DFT results

At the r2SCAN meta-GGA level, O in hcp Ru at the symmetric tilt grain boundary with boundary plane (10-11) and rotation axis [1-210] (replacing ruthenium 1.2 Å from the grain-boundary plane, one solute atom for every 0.66 nm²) (remark: this method missed its lab check; the solute relaxes over 1 Å off that site) shows a solute trapping energy relative to an interstitial site in bulk Ru, negative if trapped of 0.09 eV.